Calculated properties

Calculations on the isolated neutral Cu–W diatomic system (lowest-energy electronic state found) with scalar-relativistic r2SCAN yield an energy of the next electron configuration found above the lowest at 0.35 Å separation of 0.08 eV, an energy of the next electron configuration found above the lowest at 0.4 Å separation of 0.99 eV, an energy of the next electron configuration found above the lowest at 0.45 Å separation of 0.72 eV, an energy of the next electron configuration found above the lowest at 0.7 Å separation of 0.44 eV, an energy of the next electron configuration found above the lowest at 0.8 Å separation of 0.85 eV and an energy of the next electron configuration found above the lowest at 0.9 Å separation of 0.52 eV.

With scalar-relativistic r2SCAN, we obtain for the isolated neutral Mg–Zn diatomic system (lowest-energy electronic state found) an energy of the next electron configuration found above the lowest at 0.5 Å separation of 0.21 eV, an energy of the next electron configuration found above the lowest at 0.6 Å separation of 0.43 eV, an energy of the next electron configuration found above the lowest at 0.7 Å separation of 0.94 eV, an energy of the next electron configuration found above the lowest at 0.8 Å separation of 0.60 eV, an energy of the next electron configuration found above the lowest at 0.9 Å separation of 0.62 eV and an energy of the next electron configuration found above the lowest at 1 Å separation of 0.26 eV.

With scalar-relativistic r2SCAN, we obtain for the isolated neutral Tc–Bi diatomic system (lowest-energy electronic state found) an energy of the next electron configuration found above the lowest at 1.2 Å separation of 0.29 eV, an energy of the next electron configuration found above the lowest at 1.3 Å separation of 0.18 eV, an energy of the next electron configuration found above the lowest at 1.4 Å separation of 0.49 eV, an energy of the next electron configuration found above the lowest at 1.5 Å separation of 0.01 eV, an energy of the next electron configuration found above the lowest at 1.6 Å separation of 0.13 eV and an energy of the next electron configuration found above the lowest at 1.8 Å separation of 0.03 eV.

Calculations on the isolated neutral In–Au diatomic system (lowest-energy electronic state found) with scalar-relativistic r2SCAN yield an energy of the next electron configuration found above the lowest at 0.45 Å separation of 0.60 eV, an energy of the next electron configuration found above the lowest at 0.7 Å separation of 0.94 eV, an energy of the next electron configuration found above the lowest at 1.3 Å separation of 0.20 eV, an energy of the next electron configuration found above the lowest at 1.4 Å separation of 0.55 eV, an energy of the next electron configuration found above the lowest at 1.5 Å separation of 0.19 eV and an energy of the next electron configuration found above the lowest at 1.6 Å separation of 0.68 eV.

Calculations on the isolated neutral B–Fe diatomic system (lowest-energy electronic state found) with scalar-relativistic r2SCAN yield an energy of the next electron configuration found above the lowest at 0.8 Å separation of 0.28 eV, an energy of the next electron configuration found above the lowest at 1.1 Å separation of 0.89 eV, an energy of the next electron configuration found above the lowest at 1.2 Å separation of 0.48 eV, an energy of the next electron configuration found above the lowest at 1.3 Å separation of 0.14 eV, an energy of the next electron configuration found above the lowest at 1.4 Å separation of 0.15 eV and an energy of the next electron configuration found above the lowest at 1.5 Å separation of 0.33 eV.

Calculations on the isolated neutral Al–W diatomic system (lowest-energy electronic state found) with scalar-relativistic r2SCAN yield an energy of the next electron configuration found above the lowest at 1.8 Å separation of 0.13 eV, an energy of the next electron configuration found above the lowest at 2 Å separation of 0.25 eV, an energy of the next electron configuration found above the lowest at 2.2 Å separation of 0.10 eV and an energy of the next electron configuration found above the lowest at 2.4 Å separation of 0.27 eV.

With scalar-relativistic r2SCAN, we obtain for the isolated neutral F–Sr diatomic system (lowest-energy electronic state found) an energy of the next electron configuration found above the lowest at 0.6 Å separation of 0.81 eV, an energy of the next electron configuration found above the lowest at 0.7 Å separation of 0.81 eV, an energy of the next electron configuration found above the lowest at 0.8 Å separation of 0.34 eV, an energy of the next electron configuration found above the lowest at 0.9 Å separation of 0.59 eV, an energy of the next electron configuration found above the lowest at 1 Å separation of 0.79 eV and an energy of the next electron configuration found above the lowest at 1.1 Å separation of 0.98 eV.

Calculations on the isolated neutral Re–Au diatomic system (lowest-energy electronic state found) with scalar-relativistic r2SCAN yield an energy of the next electron configuration found above the lowest at 1.1 Å separation of 0.25 eV, an energy of the next electron configuration found above the lowest at 1.2 Å separation of 0.13 eV, an energy of the next electron configuration found above the lowest at 1.3 Å separation of 0.27 eV, an energy of the next electron configuration found above the lowest at 1.5 Å separation of 0.01 eV, an energy of the next electron configuration found above the lowest at 1.6 Å separation of 0.30 eV and an energy of the next electron configuration found above the lowest at 1.8 Å separation of 0.04 eV.

With scalar-relativistic r2SCAN, we obtain for the isolated neutral Ne–Cr diatomic system (lowest-energy electronic state found) an energy of the next electron configuration found above the lowest at 0.15 Å separation of 0.78 eV, an energy of the next electron configuration found above the lowest at 0.2 Å separation of 0.25 eV, an energy of the next electron configuration found above the lowest at 0.25 Å separation of 0.44 eV, an energy of the next electron configuration found above the lowest at 0.4 Å separation of 0.65 eV, an energy of the next electron configuration found above the lowest at 0.45 Å separation of 0.73 eV and an energy of the next electron configuration found above the lowest at 0.5 Å separation of 0.42 eV.

With scalar-relativistic r2SCAN, we obtain for the isolated neutral Mn–Cu diatomic system (lowest-energy electronic state found) an energy of the next electron configuration found above the lowest at 0.25 Å separation of 0.69 eV, an energy of the next electron configuration found above the lowest at 0.3 Å separation of 0.23 eV, an energy of the next electron configuration found above the lowest at 0.45 Å separation of 0.51 eV, an energy of the next electron configuration found above the lowest at 0.5 Å separation of 0.17 eV, an energy of the next electron configuration found above the lowest at 0.6 Å separation of 0.08 eV and an energy of the next electron configuration found above the lowest at 0.8 Å separation of 0.83 eV.

Calculations on the isolated neutral Be–Sb diatomic system (lowest-energy electronic state found) with scalar-relativistic r2SCAN yield an energy of the next electron configuration found above the lowest at 1.5 Å separation of 0.29 eV, an energy of the next electron configuration found above the lowest at 1.6 Å separation of 0.68 eV, an energy of the next electron configuration found above the lowest at 1.8 Å separation of 0.81 eV, an energy of the next electron configuration found above the lowest at 2 Å separation of 0.26 eV and an energy of the next electron configuration found above the lowest at 2.2 Å separation of 0.17 eV.

With scalar-relativistic r2SCAN, we obtain for an isolated pair of neutral Mn and Ge atoms (lowest electronic state found) an energy of the next electron configuration found above the lowest at 1.3 Å separation of 0.10 eV, an energy of the next electron configuration found above the lowest at 1.4 Å separation of 0.06 eV, an energy of the next electron configuration found above the lowest at 1.5 Å separation of 0.18 eV, an energy of the next electron configuration found above the lowest at 1.6 Å separation of 0.45 eV, an energy of the next electron configuration found above the lowest at 1.8 Å separation of 0.89 eV and an energy of the next electron configuration found above the lowest at 2 Å separation of 0.90 eV.

With scalar-relativistic r2SCAN, we obtain for the isolated neutral Ar–Zr diatomic system (lowest-energy electronic state found) an energy of the next electron configuration found above the lowest at 1.3 Å separation of 0.50 eV, an energy of the next electron configuration found above the lowest at 1.4 Å separation of 0.30 eV, an energy of the next electron configuration found above the lowest at 1.5 Å separation of 0.13 eV, an energy of the next electron configuration found above the lowest at 1.6 Å separation of 0.03 eV, an energy of the next electron configuration found above the lowest at 1.8 Å separation of 0.12 eV and an energy of the next electron configuration found above the lowest at 2 Å separation of 0.06 eV.

With scalar-relativistic r2SCAN, we obtain for the isolated neutral H–Lu diatomic system (lowest-energy electronic state found) an energy of the next electron configuration found above the lowest at 0.3 Å separation of 0.13 eV, an energy of the next electron configuration found above the lowest at 0.35 Å separation of 0.18 eV, an energy of the next electron configuration found above the lowest at 0.4 Å separation of 0.25 eV, an energy of the next electron configuration found above the lowest at 0.45 Å separation of 0.29 eV, an energy of the next electron configuration found above the lowest at 0.5 Å separation of 0.04 eV and an energy of the next electron configuration found above the lowest at 0.6 Å separation of 0.54 eV.

With scalar-relativistic r2SCAN, we obtain for the isolated neutral Zn–Te diatomic system (lowest-energy electronic state found) an energy of the next electron configuration found above the lowest at 0.4 Å separation of 0.88 eV, an energy of the next electron configuration found above the lowest at 0.45 Å separation of 0.70 eV, an energy of the next electron configuration found above the lowest at 0.5 Å separation of 0.89 eV, an energy of the next electron configuration found above the lowest at 0.6 Å separation of 0.02 eV, an energy of the next electron configuration found above the lowest at 0.7 Å separation of 0.59 eV and an energy of the next electron configuration found above the lowest at 2.2 Å separation of 0.57 eV.

Calculations on the isolated neutral Be–Na diatomic system (lowest-energy electronic state found) with scalar-relativistic r2SCAN yield an energy of the next electron configuration found above the lowest at 2 Å separation of 0.14 eV, an energy of the next electron configuration found above the lowest at 2.2 Å separation of 0.38 eV, an energy of the next electron configuration found above the lowest at 2.4 Å separation of 0.57 eV and an energy of the next electron configuration found above the lowest at 2.6 Å separation of 0.73 eV.

Calculations on an isolated pair of neutral Zr and Mo atoms (lowest electronic state found) with scalar-relativistic r2SCAN yield an energy of the next electron configuration found above the lowest at 2 Å separation of 0.24 eV.

With scalar-relativistic r2SCAN, we obtain for the isolated neutral Ca–Ga diatomic system (lowest-energy electronic state found) an energy of the next electron configuration found above the lowest at 0.9 Å separation of 0.45 eV, an energy of the next electron configuration found above the lowest at 1.1 Å separation of 0.48 eV, an energy of the next electron configuration found above the lowest at 1.2 Å separation of 0.64 eV, an energy of the next electron configuration found above the lowest at 1.3 Å separation of 0.57 eV, an energy of the next electron configuration found above the lowest at 1.4 Å separation of 0.43 eV and an energy of the next electron configuration found above the lowest at 1.5 Å separation of 0.27 eV.

With scalar-relativistic r2SCAN, we obtain for an isolated pair of neutral Co and Lu atoms (lowest electronic state found) an energy of the next electron configuration found above the lowest at 0.3 Å separation of 0.62 eV, an energy of the next electron configuration found above the lowest at 0.35 Å separation of 0.76 eV, an energy of the next electron configuration found above the lowest at 0.45 Å separation of 0.28 eV, an energy of the next electron configuration found above the lowest at 0.5 Å separation of 0.35 eV, an energy of the next electron configuration found above the lowest at 0.6 Å separation of 0.15 eV and an energy of the next electron configuration found above the lowest at 0.7 Å separation of 0.41 eV.

With scalar-relativistic r2SCAN, we obtain for an isolated pair of neutral Cl and Cu atoms (lowest electronic state found) an energy of the next electron configuration found above the lowest at 0.25 Å separation of 0.24 eV, an energy of the next electron configuration found above the lowest at 0.45 Å separation of 0.27 eV and an energy of the next electron configuration found above the lowest at 0.5 Å separation of 0.82 eV.

With scalar-relativistic r2SCAN, we obtain for the isolated neutral As–Pt diatomic system (lowest-energy electronic state found) an energy of the next electron configuration found above the lowest at 0.4 Å separation of 0.63 eV, an energy of the next electron configuration found above the lowest at 1 Å separation of 0.75 eV, an energy of the next electron configuration found above the lowest at 1.1 Å separation of 0.57 eV, an energy of the next electron configuration found above the lowest at 1.2 Å separation of 0.42 eV and an energy of the next electron configuration found above the lowest at 1.3 Å separation of 0.99 eV.

With scalar-relativistic r2SCAN, we obtain for an isolated pair of neutral Al and Ba atoms (lowest electronic state found) an energy of the next electron configuration found above the lowest at 0.25 Å separation of 0.13 eV, an energy of the next electron configuration found above the lowest at 0.3 Å separation of 0.46 eV, an energy of the next electron configuration found above the lowest at 0.35 Å separation of 0.38 eV, an energy of the next electron configuration found above the lowest at 0.4 Å separation of 0.63 eV, an energy of the next electron configuration found above the lowest at 0.5 Å separation of 0.38 eV and an energy of the next electron configuration found above the lowest at 0.7 Å separation of 0.20 eV.

Calculations on the isolated neutral Sc–Zn diatomic system (lowest-energy electronic state found) with scalar-relativistic r2SCAN yield an energy of the next electron configuration found above the lowest at 1.4 Å separation of 0.12 eV, an energy of the next electron configuration found above the lowest at 1.5 Å separation of 0.28 eV, an energy of the next electron configuration found above the lowest at 1.6 Å separation of 0.43 eV, an energy of the next electron configuration found above the lowest at 1.8 Å separation of 0.79 eV, an energy of the next electron configuration found above the lowest at 2 Å separation of 0.59 eV and an energy of the next electron configuration found above the lowest at 2.2 Å separation of 0.39 eV.

Calculations on the isolated neutral Co–Re diatomic system (lowest-energy electronic state found) with scalar-relativistic r2SCAN yield an energy of the next electron configuration found above the lowest at 0.8 Å separation of 0.91 eV, an energy of the next electron configuration found above the lowest at 0.9 Å separation of 0.73 eV, an energy of the next electron configuration found above the lowest at 1 Å separation of 0.43 eV, an energy of the next electron configuration found above the lowest at 1.1 Å separation of 0.09 eV, an energy of the next electron configuration found above the lowest at 1.2 Å separation of 0.15 eV and an energy of the next electron configuration found above the lowest at 1.3 Å separation of 0.32 eV.